DFT results

Pt2NiCo (Pmmm, #47) / r2SCAN+SOC / bound on the energy product: 137 kJ/m³
HfVFe (Amm2) / r2SCAN+SOC / bound on the energy product: 8 kJ/m³